{"compound": "AsGa", "space_group": "F-43m", "system": "tensile loading in the [100] direction, uniaxial stress state", "method": "r²SCAN", "strain energy (at 15% tensile strain) [meV/atom]": 141.1, "strain energy (at 17.5% tensile strain) [meV/atom]": 190.2, "strain energy (at 20% tensile strain) [meV/atom]": 245.0, "strain energy (at 22.5% tensile strain) [meV/atom]": 304.6, "strain energy (at 25% tensile strain) [meV/atom]": 367.5, "strain energy (at 27.5% tensile strain) [meV/atom]": 432.7}
{"compound": "lone W atom adsorbed on Cu(100) with both in-plane lattice constants expanded by 3%", "method": "transition-state theory on PBEsol with r²SCAN+rVV10's prefactor", "remark": "not checked against measurements; the adatom is metastable, as it's lower once it enters or rearranges the surface; functionals disagree on its spin; the prefactor is assumed, and may be tenfold off", "rate per path of exchange with a surface atom (25 °C) [s⁻¹]": 6.2e+08, "rate per path of exchange with a surface atom (100 °C) [s⁻¹]": 3.2e+09, "rate per path of exchange with a surface atom (250 °C) [s⁻¹]": 2.1e+10, "rate per path of exchange with a surface atom (400 °C) [s⁻¹]": 6e+10}
{"compound": "gas-phase addition reaction of MoO₂Br₂ with HCHO giving Mo(HCOO)(OH)Br₂", "method": "transition-state theory with Eckart tunneling on PW6B95-D3(BJ)//ωB97X-D3(BJ)", "remark": "not checked against measurements; needs a change of spin, so may be far slower; may be far slower at low pressure", "log10 of the rate constant in cm³ molecule⁻¹ s⁻¹ (100 °C, singlet path, high-pressure limit)": -41.4, "log10 of the rate constant in cm³ molecule⁻¹ s⁻¹ (200 °C, singlet path, high-pressure limit)": -36.3, "log10 of the rate constant in cm³ molecule⁻¹ s⁻¹ (300 °C, singlet path, high-pressure limit)": -32.8, "log10 of the rate constant in cm³ molecule⁻¹ s⁻¹ (400 °C, singlet path, high-pressure limit)": -30.2}
{"compound": "isolated slab of 6 cation layers cut parallel to the (-201) plane of β-Ga₂O₃ (space group C2/m)", "system": "orientation referred to a 12.2 Å × 3.0 Å × 5.8 Å cell, 2×1 periodic cell, after adsorption of 4 H₂O per 45 Å² on each face", "method": "one-shot HSE06 on r²SCAN+rVV10 orbitals and geometries", "remark": "not checked against measurements; some molecules are loosely bound and turn easily; sensitive to the arrangement of H; the k-mesh can miss a band edge", "ionisation energy (mean of both faces) [eV]": 7.98, "electron affinity (mean of both faces) [eV]": 3.49, "calculated band gap (counting any surface states) [eV]": 4.50}
{"compound": "chlorinated monoclinic HfO2(-111), with 2.3 terminal Cl and 6.9 bridging Cl per nm²", "system": "etch step *HfCl3 + HF(g) → *HfCl3-F + H (on 1 O) (HF splitting its H-F bond), 1.31 nm² cell", "method": "ωB97M-V//r²SCAN+rVV10", "remark": "not checked against measurements; includes the strain of a crowded layer", "adsorption energy before reaction (negative if bound) [eV]": -0.34, "reaction energy (from the separated reactants to the product) [eV]": 0.43, "energy of the same dissociation (from the separated reactants to its lowest product found, which may be bonded otherwise than in the equation) [eV]": -0.52}
{"compound": "a-InGaZnO₄ at a low density of 5.24 g/cm³", "system": "96 O atoms, quenched, defect-free, sample ID 5", "method": "LAK on r²SCAN geometries", "remark": "such values missed their lab check; a learned potential made the glass", "mean size of the quadrupole coupling C_Q of ¹⁷O (over all) [MHz]": 3.75, "mean size of the quadrupole coupling C_Q of ¹⁷O (over the 62 bonded to 3 metals) [MHz]": 4.44, "mean size of the quadrupole coupling C_Q of ¹⁷O (over the 33 bonded to 4 metals) [MHz]": 2.42}
{"compound": "gas-phase electron-impact dissociative ionization FeF(CO) + e⁻ → CO⁺ + FeF + 2e⁻", "method": "B2GP-PLYP-D3(BJ)//ωB97X-D3(BJ)", "remark": "not checked against measurements; spin-contaminated; a ground state's spin is unsure", "thermochemical threshold energy at 0 K [eV]": 15.49}
{"compound": "tBuCOOH adsorbed on hydroxylated monoclinic ZrO2(-111), with 4.5 bridging OH per nm²", "system": "non-dissociative adsorption, θ = 0.75 nm⁻²", "method": "r²SCAN+rVV10", "remark": "at best metastable, as a reacted form is lower in r2SCAN+rVV10", "deformation energy of the surface [eV]": 0.33, "deformation energy of the adsorbate [eV]": 0.28, "interaction energy of the deformed adsorbate and surface [eV]": -2.10, "nonlocal dispersion term of the adsorption energy [eV]": -0.38}
{"compound": "thermal ALD of Al3Ti on Al-terminated Al3Ti(110) from Ti(N(CH3)2)3Cp, then Al(CH3)3, then H2", "system": "doses: 10 Pa for 2 s then 100 Pa for 10 s then 100 Pa for 10 s, with 5 s purges", "method": "a mean-field microkinetic model on rev-vdW-DF2 (worse than guessing on published processes)", "remark": "this model missed its lab check; the model has no sink for the precursor's carbon, so any that stays limits growth; saturation is unsure, as dense layers rebuild the surface; no growth of Al3Ti, with solid TiC favoured; that may be false, as this functional puts deposition too far uphill; not yet steady", "net Al growth per cycle (200 °C) [atoms/nm²]": -0.010, "net Ti growth per cycle (200 °C) [atoms/nm²]": 0.00}
{"compound": "rhombohedral AlLaO₃", "space_group": "R-3c", "system": "substitutional carbon impurity at the aluminum site", "method": "DD-RSH-CAM", "remark": "a charge may not be stable; this method missed its lab check on levels", "emission width at 300 K (hole capture at charge 0) [eV]": 1.13}
{"compound": "Si-I", "system": "substitutional sulfur dopant complexed with a nitrogen interstitial defect, charge +1, Cs symmetry, local vibrational mode: the 3rd highest of 3, mostly of atoms other than the defect's N and S", "method": "PBEsol at r²SCAN's lattice", "harmonic wavenumber (64-site cell, one k-point) [cm-1]": 580}
{"compound": "Ir", "space_group": "Fm-3m", "system": "open step along [11-2] on the (111) surface, unreconstructed, one layer high, from the vicinal (243) surface with terraces 8.1 Å wide", "method": "PBEsol", "remark": "such dipoles came out smaller than the few measured ones", "step dipole moment per period (positive if it lowers the work function) [D]": 0.376}
{"compound": "α-quartz SiO2(0001) with 9.7 F per nm²", "system": "etch step (*O)2SiF2 + CF2(g) → (*O)SiF2-CF2-*O (CF2 inserting into the Si-O back bond), 1.44 nm² cell", "method": "r²SCAN+rVV10", "remark": "one edge is a state of the slab's back", "calculated gap of the thin slab with its surface states (before the step) [eV]": 6.57, "calculated gap of the thin slab with its surface states (at the transition state) [eV]": 6.05, "calculated gap of the thin slab with its surface states (with the products adsorbed) [eV]": 6.19}
{"compound": "GaN", "space_group": "P6₃mc", "system": "As replacing Ga at the I_2 fault, (0001) plane,, charge state 0", "method": "r²SCAN", "remark": "not checked against measurements", "segregation energy (on the site nearest the fault plane, negative if bound) [eV]": -0.088, "change in the fault energy per 1% of sites (estimated for a dilute random solution) [mJ/m²]": -0.7}
{"compound": "a-Si₃N₄", "system": "reaction Si-N + H2S → Si-SH + H-N of one molecule with one Si-N bond, one representative bond, d(Si–N) = 1.74 Å, forming ∠Si–N–Si = 109° and 130°, attacked Si bound to 4 N, leaving N to 3 Si", "method": "PBE0-D3(BJ) on r²SCAN+rVV10 geometries", "remark": "barely checked against measurements; a learned potential made the glass; other bonds change too; probably about 0.2 eV too low, to judge by coupled cluster on molecules; includes the molecule's move from another atom, where it may react more easily; the attacked bond doesn't fully break", "activation barrier (from the molecule's lowest state beside the bond) [eV]": 1.00}
{"compound": "Nb (bcc) sigma-5 (310)[001] symmetric tilt boundary containing Co", "system": "A = 0.86 nm² per solute", "method": "r²SCAN", "remark": "not checked against measurements; the two sides sheared, so it depends on the coverage", "free-surface segregation energy from a substitutional site in bulk Nb (negative if bound) (solute left where the cleavage finds it) [eV]": 0.05}
{"compound": "PH2 adsorbed on Mo(110)", "method": "rev-vdW-DF2", "net Bader charge on the adsorbate [e]": -0.60, "work function change on adsorption (one adsorbate per 1.12 nm²) [eV]": 0.00, "highest harmonic wavenumber of the adsorbate [cm-1]": 1381}
{"compound": "substitutional C at the Co site 0.1 Å below the Co/Si-terminated CoSi(100) surface", "system": "relaxed C position: off-site", "method": "RPBE on rescaled rev-vdW-DF2 geometries", "remark": "the same calculation in rev-vdW-DF2 missed its lab check on pure metals; the clean slab may be magnetic", "substitution energy (C taken from gaseous CH4 minus 2 H2, Co returned to ferromagnetic solid Co) [eV]": 3.83}
{"compound": "wurtzite AlN", "space_group": "P6₃mc", "system": "chlorine interstitial defect, charge state +1", "method": "PBEsol (partly with r²SCAN force constants) + T-matrix", "remark": "not checked against measurements; the defect's scattering is probably a little low; a weak resonance can come from the cell's size", "resonant phonon-scattering frequency [THz]": 3.9}
{"compound": "bare Ru(0001) surface", "system": "reaction HfCp(NMe2)3 → C11H22HfN3* + H* (by C-H scission; HfCp(NMe2)3 = (cyclopentadienyl)tris(dimethylamido)hafnium) at a full inhibitor layer of thiophene (bound by thiophene → C4H4S*; 2.5 per nm²), at a gas pressure of 10 Pa, in a 1.57 nm² simulation cell", "method": "transition-state theory on r²SCAN+rVV10", "remark": "not checked against measurements; assumes that the H is carried off; with estimated vibrations", "log10 of the net rate per site in s⁻¹, ignoring competing reactions (150 °C)": -1.8, "log10 of the net rate per site in s⁻¹, ignoring competing reactions (250 °C)": -2.8, "log10 of the net rate per site in s⁻¹, ignoring competing reactions (350 °C)": -3.5}
{"compound": "MgO with the sodium chloride structure", "system": "stress-free, space group Fm-3m, pseudocubic axes a ≤ b ≤ c", "method": "LDA", "remark": "the same calculation in r2SCAN+rVV10 missed its lab check", "soft-mode frequency along a [cm-1]": 414, "soft-mode frequency along b [cm-1]": 414, "soft-mode frequency along c [cm-1]": 414, "soft-mode share of the ionic permittivity along a": 1, "soft-mode share of the ionic permittivity along b": 1, "soft-mode share of the ionic permittivity along c": 1}
{"compound": "silicon vacancy (V_Si) in the vicinity of the Si(110)-SiO₂ interface", "system": "2.9 Å into the Si from interface 1, at a site bonded to 4 Si", "method": "HSE06", "remark": "one site in one model; this method missed its lab check", "isotropic Si-29 hyperfine coupling of the atom with the most spin (charge state -1) [MHz]": -306.7}
{"compound": "TiN(100) (clean surface)", "system": "reaction Mo(PhEt)2 → C16H19Mo* + H* (by C-H scission, on the surface's metal atoms; Mo(PhEt)2 = bis(ethylbenzene)molybdenum) at a full inhibitor layer of trimethoxy(propyl)silane (bound by Si(nPr)(OMe)3 → SiC5H13O2* + CH3O*; 1.7 per nm²), 1.78 nm² supercell", "method": "r²SCAN+rVV10", "remark": "not checked against measurements", "reaction energy (from the separated reactants to the adsorbed products) [eV]": 0.62}
{"compound": "anatase (TiO₂)_8 containing 2 substitutional Hf at Ti positions", "system": "1 SQS cell, stress = 0", "method": "r²SCAN+rVV10", "remark": "this method missed its lab check; these methods wrongly put other TiO2 phases below rutile", "energy relative to the rutile phase [meV per formula unit]": -2.6}